crystal	system	theory	nearest-neighbor distance averaged over all atoms [Å]	average distance from the Li site to its 8 nearest neighbors [Å]
Heusler LiNi2Sn	in the unit cell of MgNi2Sn	r2SCAN	2.646	2.646